Calculated properties

Cr2(CN2)3 [R-3c] by r2SCAN -> theoretical bandgap energy 1.9 eV
MnFe6InH2 [Fm-3m] by r2SCAN -> largest atomic magnetic moment 4.16 μB, J_s 1.09 T, unsigned degree of spin polarisation at E_F 22 %, energy of the lowest non-ferromagnetic order relative to the ferromagnetic state -4 meV per magnetic atom